crystal	system	method	remark	result
reaction Ir(MeCp)(chd)* + O* → Ir(cyclo[CH2CHCHCHCHCH])(MeCp)* + OH* on Ir(211)	chd: 1,3-cyclohexadiene	harmonic transition-state theory on RPBE//rev-vdW-DF2	a much lower path may exist	lg(k$_{f}$/s⁻¹) at 200 °C, site-normalised, unit coverages -9.2; lg(k$_{f}$/s⁻¹) at 300 °C, site-normalised, unit coverages -5.4; lg(k$_{f}$/s⁻¹) at 400 °C, site-normalised, unit coverages -2.8
dissociation step *CH$_{3}$C(O)$_{2}$CHC(CH$_{3}$)O → *CH$_{3}$C(CH)O + *CH$_{3}$C(O)O on the (0001) facet of Co	-	harmonic transition-state theory on rev-vdW-DF2	this method missed its lab check on barriers	log10 k$_{fwd}$ (s⁻¹) at 200 °C 9.6; log10 k$_{fwd}$ (s⁻¹) at 300 °C 10.3; log10 k$_{fwd}$ (s⁻¹) at 400 °C 10.7; log10 of the reverse rate constant in s⁻¹ at 300 °C, per site at unit coverages 2.0
CH$_{2}$C(O)CHC(CH$_{2}$)O* → CH$_{2}$C(O)CHC(CH)O* + H* on Ru(0001) precovered with 3.9 O/nm²	1.02 nm² surface supercell	harmonic transition-state theory on r2SCAN+rVV10//rev-vdW-DF2	the same calculation in rev-vdW-DF2 missed its lab check on clean surfaces' barriers; the layer rearranges into a higher form than its reference, and a lower one may exist	log10 k$_{fwd}$ (s⁻¹) at 200 °C 0.4; log10 k$_{fwd}$ (s⁻¹) at 300 °C 2.7; log10 k$_{fwd}$ (s⁻¹) at 400 °C 4.3; log10 of the reverse rate constant in s⁻¹ at 300 °C, per site at unit coverages 10.6
the reaction Mo((CH3)3CN)2(N(CH3)2)* → Mo((CH3)3CN)2* + N(CH3)2* on Mo(110)	-	harmonic transition-state theory on RPBE//rev-vdW-DF2	-	log10 k$_{fwd}$ (s⁻¹) at 200 °C 8.8; log10 k$_{fwd}$ (s⁻¹) at 300 °C 9.6; log10 k$_{fwd}$ (s⁻¹) at 400 °C 10.1
reaction Ru(acac)(CO)* → Ru(CO)* + acac* on Ru/Si-terminated CsCl-type RuSi(110)	acac: acetylacetonate	harmonic transition-state theory on r2SCAN+rVV10//rev-vdW-DF2	the same calculation in rev-vdW-DF2 missed its lab check on barriers	log10 k$_{fwd}$ (s⁻¹) at 200 °C 0.4; log10 k$_{fwd}$ (s⁻¹) at 300 °C 2.8; log10 k$_{fwd}$ (s⁻¹) at 400 °C 4.5; log10 of the reverse rate constant in s⁻¹ at 300 °C, per site at unit coverages 11.8
the reaction CoH(PF3)2* → CoH(PF3)* + PF3* on Si-terminated CoSi2(111)	-	harmonic transition-state theory on rev-vdW-DF2	this method missed its lab check on barriers	log10 k$_{fwd}$ (s⁻¹) at 200 °C 5.5; log10 k$_{fwd}$ (s⁻¹) at 300 °C 6.7; log10 k$_{fwd}$ (s⁻¹) at 400 °C 7.5; log10 of the reverse rate constant in s⁻¹ at 300 °C, per site at unit coverages -0.8
the reaction Rh(C2H4)2(Cp)* + H* → Rh(C2H4)2* + CpH* on Al/Rh-terminated RhAl(110)	-	harmonic transition-state theory on optB88-vdW//rev-vdW-DF2	the same calculation in rev-vdW-DF2 missed its lab check on barriers; the path may rise further; only an estimate, as no saddle converged	lg(k$_{f}$/s⁻¹) at 200 °C, site-normalised, unit coverages 1.2; lg(k$_{f}$/s⁻¹) at 300 °C, site-normalised, unit coverages 3.2; lg(k$_{f}$/s⁻¹) at 400 °C, site-normalised, unit coverages 4.6; log10 of the reverse rate constant in s⁻¹ at 300 °C, per site at unit coverages -8.4
reaction chd* → cyclo[CH2CHCHCHCHCH]* + H* on Si-terminated tetragonal WSi2(112)	chd: 1,3-cyclohexadiene	harmonic transition-state theory on optB88-vdW//rev-vdW-DF2	the same calculation in rev-vdW-DF2 missed its lab check on barriers	log10 k$_{fwd}$ (s⁻¹) at 200 °C 0.9; log10 k$_{fwd}$ (s⁻¹) at 300 °C 3.3; log10 k$_{fwd}$ (s⁻¹) at 400 °C 4.9; log10 of the reverse rate constant in s⁻¹ at 300 °C, per site at unit coverages 2.8; common logarithm of the reaction probability per molecule striking the surface from the gas at 300 °C 0.0
reaction dmap* + HI* → Hdmap* + I* on Ni(111)	Hdmap: 1-dimethylamino-2-propanol, dmap: 1-dimethylamino-2-propoxide	harmonic transition-state theory on optB88-vdW//rev-vdW-DF2	the same calculation in rev-vdW-DF2 missed its lab check on barriers; the path may rise further; only an estimate, as no saddle converged	lg(k$_{f}$/s⁻¹) at 200 °C, site-normalised, unit coverages 7.3; lg(k$_{f}$/s⁻¹) at 300 °C, site-normalised, unit coverages 8.2; lg(k$_{f}$/s⁻¹) at 400 °C, site-normalised, unit coverages 8.9; log10 of the reverse rate constant in s⁻¹ at 300 °C, per site at unit coverages -1.4
reaction Ir(cod)* → Ir* + cod* on Si-terminated IrSi(011) (axes b < a < c)	cod: 1,5-cyclooctadiene	harmonic transition-state theory on optB88-vdW//rev-vdW-DF2	the same calculation in rev-vdW-DF2 missed its lab check on barriers; only an estimate, as no saddle converged	log10 k$_{fwd}$ (s⁻¹) at 200 °C -10.1; log10 k$_{fwd}$ (s⁻¹) at 300 °C -5.8; log10 k$_{fwd}$ (s⁻¹) at 400 °C -2.8; log10 of the reverse rate constant in s⁻¹ at 300 °C, per site at unit coverages 7.7
CHNH* → CH* + NH* on Si-terminated PtSi(011) (b < a < c)	-	harmonic transition-state theory on RPBE//rev-vdW-DF2	-	log10 k$_{fwd}$ (s⁻¹) at 200 °C -9.5; log10 k$_{fwd}$ (s⁻¹) at 300 °C -5.5; log10 k$_{fwd}$ (s⁻¹) at 400 °C -2.7
surface reaction Mo(NH)Cl$_{3}$(ads) + H(ads) → Mo(NH)Cl$_{2}$(ads) + HCl(ads) on Mo/N-terminated β-Mo$_{2}$N(001)	-	harmonic transition-state theory on r2SCAN+rVV10//rev-vdW-DF2	the same calculation in rev-vdW-DF2 missed its lab check on barriers; the program warned about an electronic state; the saddle is mainly another motion than the bond's breaking	lg(k$_{f}$/s⁻¹) at 200 °C, site-normalised, unit coverages -17.0; lg(k$_{f}$/s⁻¹) at 300 °C, site-normalised, unit coverages -11.5; lg(k$_{f}$/s⁻¹) at 400 °C, site-normalised, unit coverages -7.6; log10 of the reverse rate constant in s⁻¹ at 300 °C, per site at unit coverages 6.3
reaction Sc(CH3NC(CH3)NCH2)Cp2* → ScCp2* + CH3NC(CH3)NCH2* on Al/Sc-terminated Al3Sc(111)	-	harmonic transition-state theory on r2SCAN+rVV10//rev-vdW-DF2	the same calculation in rev-vdW-DF2 missed its lab check on barriers; the barrier may be far too high, as the path may not begin at the reactant's lowest pose	log10 k$_{fwd}$ (s⁻¹) at 200 °C 6.4; log10 k$_{fwd}$ (s⁻¹) at 300 °C 7.2; log10 k$_{fwd}$ (s⁻¹) at 400 °C 7.8; log10 of the reverse rate constant in s⁻¹ at 300 °C, per site at unit coverages 2.9
SiHCl$_{2}$* → SiHCl* + Cl* step on the Ni-terminated δ-Ni$_{2}$Si(100) slab (axes b < a < c)	-	harmonic transition-state theory on r2SCAN+rVV10//rev-vdW-DF2	the same calculation in rev-vdW-DF2 missed its lab check on barriers	log10 k$_{fwd}$ (s⁻¹) at 200 °C 10.1; log10 k$_{fwd}$ (s⁻¹) at 300 °C 10.5; log10 k$_{fwd}$ (s⁻¹) at 400 °C 10.9; log10 of the reverse rate constant in s⁻¹ at 300 °C, per site at unit coverages 9.9
AlH(CH$_{3}$)I(ads) → AlHI(ads) + CH$_{3}$(ads) on Al$_{3}$Ti(110) with Al termination	-	harmonic transition-state theory on rev-vdW-DF2	this method missed its lab check on barriers	log10 k$_{fwd}$ (s⁻¹) at 200 °C 7.7; log10 k$_{fwd}$ (s⁻¹) at 300 °C 8.4; log10 k$_{fwd}$ (s⁻¹) at 400 °C 9.0; log10 of the reverse rate constant in s⁻¹ at 300 °C, per site at unit coverages 12.0; common logarithm of the reaction probability per molecule striking the surface from the gas at 300 °C 0.0
the reaction NH3* + Cl* → NH2* + HCl* on N/Ti-terminated TiN(100)	-	harmonic transition-state theory on rev-vdW-DF2	this method missed its lab check on barriers; freeing the products takes more than this barrier; a lower minimum lies just before the saddle; no saddle, and the path may rise further; a reactant or product has no intact minimum	lg(k$_{f}$/s⁻¹) at 200 °C, site-normalised, unit coverages -5.5; lg(k$_{f}$/s⁻¹) at 300 °C, site-normalised, unit coverages -2.1; lg(k$_{f}$/s⁻¹) at 400 °C, site-normalised, unit coverages 0.4
Al–F scission in adsorbed Al(CH$_{3}$CH(CH$_{2}$)CH$_{3}$)3F yielding surface-bound Al(CH$_{3}$CH(CH$_{2}$)CH$_{3}$)3 and F fragments on Al-terminated γ-TiAl(110)	-	harmonic transition-state theory on optB88-vdW//rev-vdW-DF2	the same calculation in rev-vdW-DF2 missed its lab check on barriers; only an estimate, as no saddle converged	log10 k$_{fwd}$ (s⁻¹) at 200 °C 1.2; log10 k$_{fwd}$ (s⁻¹) at 300 °C 3.3; log10 k$_{fwd}$ (s⁻¹) at 400 °C 4.7; log10 of the reverse rate constant in s⁻¹ at 300 °C, per site at unit coverages 11.1
Cl loss from SiClN(C(CH$_{3}$)(NCH(CH$_{3}$)$_{2}$))(CH(CH$_{3}$)$_{2}$)* to give SiN(C(CH$_{3}$)(NCH(CH$_{3}$)$_{2}$))(CH(CH$_{3}$)$_{2}$)* + Cl* on CoSi(100) (Co/Si-terminated)	-	harmonic transition-state theory on rev-vdW-DF2	this method missed its lab check on barriers	log10 k$_{fwd}$ (s⁻¹) at 200 °C 9.7; log10 k$_{fwd}$ (s⁻¹) at 300 °C 10.3; log10 k$_{fwd}$ (s⁻¹) at 400 °C 10.8; log10 of the reverse rate constant in s⁻¹ at 300 °C, per site at unit coverages 11.4
CH$_{2}$CCCHCHC* → CHCCCHCHC* + H* on Al/Ir-terminated IrAl(110)	-	harmonic transition-state theory on optB88-vdW//rev-vdW-DF2	the same calculation in rev-vdW-DF2 missed its lab check on barriers	log10 k$_{fwd}$ (s⁻¹) at 200 °C 1.1; log10 k$_{fwd}$ (s⁻¹) at 300 °C 3.2; log10 k$_{fwd}$ (s⁻¹) at 400 °C 4.7; log10 of the reverse rate constant in s⁻¹ at 300 °C, per site at unit coverages 3.8
the reaction Al(CH3)2* + WF6* → Al(CH3)2F* + WF5* on W(110)	-	harmonic transition-state theory on optB88-vdW//rev-vdW-DF2	the same calculation in rev-vdW-DF2 missed its lab check on barriers; an adsorbed state has a lower form, perhaps behind a barrier; only an estimate, as no saddle converged	lg(k$_{f}$/s⁻¹) at 200 °C, site-normalised, unit coverages 11.9; lg(k$_{f}$/s⁻¹) at 300 °C, site-normalised, unit coverages 11.7; lg(k$_{f}$/s⁻¹) at 400 °C, site-normalised, unit coverages 11.7
the reaction Rh(hfac)(CO)2* + O* → Rh(CF3C(O)CC(CF3)O)(CO)2* + OH* on Rh(211)	hfac: hexafluoroacetylacetonate	harmonic transition-state theory on rev-vdW-DF2	this method missed its lab check on barriers	lg(k$_{f}$/s⁻¹) at 200 °C, site-normalised, unit coverages -8.3; lg(k$_{f}$/s⁻¹) at 300 °C, site-normalised, unit coverages -4.9; lg(k$_{f}$/s⁻¹) at 400 °C, site-normalised, unit coverages -2.5; log10 of the reverse rate constant in s⁻¹ at 300 °C, per site at unit coverages -7.2
bond scission in SiH$_{3}$N(CH$_{3}$)$_{2}$* to give N(CH$_{3}$)$_{2}$* and SiH$_{3}$* on ZrSi$_{2}$(021) with Si termination (axis convention c < a < b)	-	harmonic transition-state theory on RPBE//rev-vdW-DF2	the path may rise further; only an estimate, as no saddle converged; the reactant is unbound in this method, so this means little	log10 k$_{fwd}$ (s⁻¹) at 200 °C 10.8; log10 k$_{fwd}$ (s⁻¹) at 300 °C 11.2; log10 k$_{fwd}$ (s⁻¹) at 400 °C 11.5
the reaction PtO(acac)* → Pt(acac)* + O* on Pt(111)	acac: acetylacetonate	harmonic transition-state theory on optB88-vdW//rev-vdW-DF2	the same calculation in rev-vdW-DF2 missed its lab check on barriers	log10 k$_{fwd}$ (s⁻¹) at 200 °C 6.9; log10 k$_{fwd}$ (s⁻¹) at 300 °C 8.2; log10 k$_{fwd}$ (s⁻¹) at 400 °C 9.0; log10 of the reverse rate constant in s⁻¹ at 300 °C, per site at unit coverages 6.8
reaction Rh(Me-amd)(CO)2* → Rh(CH3NC(CH2)NCH3)(CO)2* + H* on Si-terminated MnP-type RhSi(011) (axes b < a < c)	Me-amd: N,N'-dimethylacetamidinate	harmonic transition-state theory on rev-vdW-DF2	this method missed its lab check on barriers	log10 k$_{fwd}$ (s⁻¹) at 200 °C 1.2; log10 k$_{fwd}$ (s⁻¹) at 300 °C 3.0; log10 k$_{fwd}$ (s⁻¹) at 400 °C 4.2; log10 of the reverse rate constant in s⁻¹ at 300 °C, per site at unit coverages 4.3; common logarithm of the reaction probability per molecule striking the surface from the gas at 300 °C 0.0
the reaction AlH3* → AlH2* + H* on Cu(111)	-	harmonic transition-state theory on r2SCAN+rVV10//rev-vdW-DF2	the same calculation in rev-vdW-DF2 missed its lab check on barriers	log10 k$_{fwd}$ (s⁻¹) at 200 °C 13.0; log10 k$_{fwd}$ (s⁻¹) at 300 °C 13.0; log10 k$_{fwd}$ (s⁻¹) at 400 °C 13.0; log10 of the reverse rate constant in s⁻¹ at 300 °C, per site at unit coverages 12.1; common logarithm of the reaction probability per molecule striking the surface from the gas at 300 °C 0.0
SiH$_{3}$OH(a) → SiH$_{2}$OH(a) + H(a) on the Si-terminated (110) face of Mo$_{3}$Si	-	harmonic transition-state theory on r2SCAN+rVV10//rev-vdW-DF2	the same calculation in rev-vdW-DF2 missed its lab check on barriers; no saddle was found on the path	log10 k$_{fwd}$ (s⁻¹) at 200 °C 11.3; log10 k$_{fwd}$ (s⁻¹) at 300 °C 11.7; log10 k$_{fwd}$ (s⁻¹) at 400 °C 12.1; log10 of the reverse rate constant in s⁻¹ at 300 °C, per site at unit coverages 12.4; common logarithm of the reaction probability per molecule striking the surface from the gas at 300 °C 0.0
breakdown of CH$_{3}$C(C)NC already adsorbed on Al/Co-terminated CoAl(110) into CH$_{3}$CC* and CN*	-	harmonic transition-state theory on optB88-vdW//rev-vdW-DF2	the same calculation in rev-vdW-DF2 missed its lab check on barriers; the program warned about an electronic state	log10 k$_{fwd}$ (s⁻¹) at 200 °C 4.9; log10 k$_{fwd}$ (s⁻¹) at 300 °C 6.3; log10 k$_{fwd}$ (s⁻¹) at 400 °C 7.2
SiBr$_{3}$Cl(ads) → SiBr$_{3}$(ads) + Cl(ads) on TiSi(210) (Si termination, b < c < a setting)	-	harmonic transition-state theory on optB88-vdW//rev-vdW-DF2	the same calculation in rev-vdW-DF2 missed its lab check on barriers; the path may rise further; only an estimate, as no saddle converged	log10 k$_{fwd}$ (s⁻¹) at 200 °C 10.0; log10 k$_{fwd}$ (s⁻¹) at 300 °C 10.4; log10 k$_{fwd}$ (s⁻¹) at 400 °C 10.7; log10 of the reverse rate constant in s⁻¹ at 300 °C, per site at unit coverages -6.9; common logarithm of the reaction probability per molecule striking the surface from the gas at 300 °C -0.1
TiCl$_{3}$* → TiCl$_{2}$* + Cl* on the Si-terminated C54-TiSi$_{2}$(111) surface	-	harmonic transition-state theory on r2SCAN+rVV10//rev-vdW-DF2	the same calculation in rev-vdW-DF2 missed its lab check on barriers; the saddle has no imaginary mode on a rigid slab; an earlier saddle may be higher; the saddle is mainly another motion than the bond's breaking	log10 k$_{fwd}$ (s⁻¹) at 200 °C 9.4; log10 k$_{fwd}$ (s⁻¹) at 300 °C 9.9; log10 k$_{fwd}$ (s⁻¹) at 400 °C 10.2; log10 of the reverse rate constant in s⁻¹ at 300 °C, per site at unit coverages 10.4
CHCHCHCHCHCHCCH* → CHCHCHCHCCH* + C$_{2}$H$_{2}$* on Al-terminated θ-CuAl$_{2}$(001)	-	harmonic transition-state theory on RPBE//rev-vdW-DF2	the surface itself rearranges	log10 k$_{fwd}$ (s⁻¹) at 200 °C -1.0; log10 k$_{fwd}$ (s⁻¹) at 300 °C 1.7; log10 k$_{fwd}$ (s⁻¹) at 400 °C 3.5; log10 of the reverse rate constant in s⁻¹ at 300 °C, per site at unit coverages 0.1
dissociation of adsorbed TaNCl into adsorbed TaCl and adsorbed N on the N-terminated (10$\bar{1}$1) surface of ε-TaN	-	harmonic transition-state theory on rev-vdW-DF2	this method missed its lab check on barriers; the saddle has no imaginary mode on a rigid slab	log10 k$_{fwd}$ (s⁻¹) at 200 °C -1.7; log10 k$_{fwd}$ (s⁻¹) at 300 °C 0.9; log10 k$_{fwd}$ (s⁻¹) at 400 °C 2.7; log10 of the reverse rate constant in s⁻¹ at 300 °C, per site at unit coverages 8.8
CH$_{3}$CH(CH$_{3}$)N* → CH$_{3}$C(CH$_{3}$)N* + H* on Ni/Si-terminated NiSi(111)	-	harmonic transition-state theory on r2SCAN+rVV10//rev-vdW-DF2	the same calculation in rev-vdW-DF2 missed its lab check on barriers	log10 k$_{fwd}$ (s⁻¹) at 200 °C 9.3; log10 k$_{fwd}$ (s⁻¹) at 300 °C 9.9; log10 k$_{fwd}$ (s⁻¹) at 400 °C 10.4; log10 of the reverse rate constant in s⁻¹ at 300 °C, per site at unit coverages 7.9